Computed values

r²SCAN+rVV10 predicts that SiH$_2$ on hydroxylated α-quartz SiO$_2$(0001) with 9.7 geminal (Q2) silanols per nm² (intact molecule, surface coverage 0.70 nm^-2) (remark: this method missed its lab check) has an adsorption energy, negative when adsorption is favourable of -1.20 eV.